Q: What does r2SCAN+rVV10 give for NaSmSe2 [R3m]?
A: The formation enthalpy is -1.9 eV per atom.